Crystal & Case & Functional & Harmonic wavenumber for a supercell of 64 lattice sites with single-k-point sampling [1/cm] \\
\hline
Si & N-In pair (N$_{Si}$–In$_{Si}$), charge 0, C3v symmetry, local vibrational mode: the only one, 2-fold degenerate & PBEsol at r2SCAN's lattice & 551 \\